{"compound": "tetragonal In4Sb3Se", "space_group": "I-42m", "system": "antimony-site germanium (site 2 of 2), site fraction 1/12", "method": "r2SCAN", "a-axis lattice constant [Å]": 6.524, "c [Å]": 12.92, "average bond length at the dopant site (4 nearest neighbors) [Å]": 2.634, "relative change in volume per atom [%]": -2.039}
{"compound": "tetragonal BaMgAu2Ga", "space_group": "I-4m2", "system": "neutral gold vacancy, 25-atom supercell, referenced to the pure elements", "method": "mBEEF", "remark": "doubtful: it includes the strain energy of another functional's geometry", "ΔE_f [eV]": 1.70}
{"compound": "triclinic SnTiO3", "space_group": "P-1", "system": "tin-site lead, site fraction 1/6", "method": "N12", "energy of substitution [eV]": 0.11}
{"compound": "monoclinic AsP3", "space_group": "Pm", "system": "two-dimensional structure, layer number N = 1", "method": "r2SCAN+D3(BJ)", "average nearest-neighbor distance ⟨d_NN⟩ [Å]": 2.273, "distance between the outermost atomic planes [Å]": 1.333, "a-axis lattice constant [Å]": 3.343, "lattice parameter b [Å]": 5.784}
{"compound": "rhombohedral potassium hexafluorobromate(V)", "space_group": "R-3m", "system": "(11-20)-oriented surface, thickness t = 11.5 Å", "method": "HSE06", "theoretical smallest direct gap [eV]": 5.155}
{"compound": "rhombohedral Be3Zn4Te7", "space_group": "R3m", "system": "neutral beryllium vacancy (site 2 of 3), 42 atoms per supercell", "method": "HSE06", "remark": "doubtful: the moment doesn't fit the electron count, so bands are partly filled on this k-mesh", "theoretical widest band gap in the vicinity of the Fermi level [eV]": 2.385, "theoretical HOMO-LUMO gap [eV]": 0.000, "total magnetization of the cell [μB]": 0.999, "highest spin magnetic moment among all atomic sites [μB]": 0.342}
{"compound": "rhombohedral Ir2CoPt(11-20)", "space_group": "R3m", "system": "thickness t = 6.7 Å", "method": "HSE06", "remark": "doubtful", "vacuum work function [eV]": 4.65}
{"compound": "monoclinic YInSe3(010)", "space_group": "P2_1/m", "system": "thickness t = 4.1 Å", "method": "r2SCAN", "electron affinity [eV]": 3.95}
{"compound": "cubic LiZrPdAl", "space_group": "F-43m", "system": "lithium-site magnesium, site fraction 1/8", "method": "HSE06", "remark": "doubtful: it includes the strain energy of another functional's geometry", "energy of substitution [eV]": 1.10}
{"compound": "orthorhombic NaCN4H3O", "space_group": "Pmma", "method": "rev-vdW-DF2", "remark": "doubtful", "hole effective mass (harmonic mean over directions) [mₑ]": 1.825}
{"compound": "hexagonal Nb4B2SnAs", "space_group": "P-6m2", "method": "HSE06", "D(E) averaged from about 0.2 eV below to about 0.2 eV above E_F [states/eV per atom]": 0.302}
{"compound": "tetragonal Ni4Au3", "space_group": "I4/mmm", "method": "PET-OMat-S (machine-learned potential)", "G_H [GPa]": 32.82, "polycrystalline Young's modulus (Hill) [GPa]": 92.24, "second-order elastic constant C11 [GPa]": 199.9, "second-order elastic constant C12 [GPa]": 143.4, "second-order elastic constant C13 [GPa]": 157.0, "second-order elastic constant C33 [GPa]": 162.0}
{"compound": "tetragonal In2PbF4", "space_group": "I4/mmm", "system": "two-dimensional structure, 2 monolayers", "method": "r2SCAN+rVV10", "IP [eV]": 4.80}
{"compound": "rhombohedral Y2AlCo3", "space_group": "R-3m", "method": "revTPSS", "remark": "doubtful: it includes the strain energy of another functional's geometry", "formation energy from the elements [eV per atom]": -0.24}
{"compound": "YZnIn2", "space_group": "P4/mmm", "system": "La substituting for Y, 1 in 8", "method": "r2SCAN+SOC", "D(E) averaged from about 0.4 eV below to about 0.4 eV above E_F [states/eV per atom]": 0.354}
{"compound": "orthorhombic LiSrBi(100)", "space_group": "Pnma", "system": "thickness t = 8.1 Å", "method": "HSE06", "average nearest-neighbor distance ⟨d_NN⟩ [Å]": 2.948, "film thickness t from the outermost nuclear positions [Å]": 9.915, "shortest interatomic distance d_min [Å]": 2.733}
{"compound": "tetragonal Fr4TeO5", "space_group": "I4", "system": "tellurium-site vanadium, site fraction 1/4", "method": "PBEsol", "remark": "doubtful: the cell isn't fully relaxed", "total magnetization of the cell [μB]": 1, "highest spin magnetic moment among all atomic sites [μB]": 0.243}
{"compound": "orthorhombic Ba2AuAg3Sn4", "space_group": "C222", "system": "barium-site cesium, site fraction 1/6", "method": "GAM", "D(E) averaged from about 0.4 eV below to about 0.4 eV above E_F [states/eV per atom]": 0.522}
{"compound": "orthorhombic PbSn2S2Se(110)", "space_group": "Cmc2_1", "system": "thickness t = 11.3 Å", "method": "HSE06", "remark": "doubtful: the cell's symmetry or starting geometry may have kept it from a lower structure", "film thickness t from the outermost nuclear positions [Å]": 10.45}
{"compound": "tetragonal YCuOSe(100)", "space_group": "P4/nmm", "system": "thickness t = 3.8 Å", "method": "r2SCAN", "electron affinity [eV]": 2.87}
{"compound": "Pd4Ge4Se3S", "space_group": "P1", "method": "r2SCAN", "E_mix (ref. PdGeS and PdGeSe, both Pca21) [meV/atom]": 6.545}
{"compound": "TaMo15", "space_group": "Pm-3m", "system": "neutral Mo vacancy (site 1 of 4), 32-atom cell, Ta-rich", "method": "vdW-DF3-opt1", "remark": "doubtful: it includes the strain energy of another functional's geometry", "ΔE_f [eV]": 3.39}
{"compound": "triclinic Cs4Cu3NiAs4", "space_group": "P1", "method": "PBEsol", "D(E) averaged from about 0.4 eV below to about 0.4 eV above E_F [states/eV per atom]": 0.596, "spin polarisation of the electronic states near the Fermi level [%]": -3.14, "highest spin magnetic moment among all atomic sites [μB]": 0.133, "E_mix (ref. CsCuAs and CsNiAs, both C2/m) [meV/atom]": 2.469}
{"compound": "tetragonal Co8Li3ZnGe4", "space_group": "I4/mmm", "method": "PET-OMat-S (machine-learned potential)", "volume per atom [Å^3/atom]": 11.6}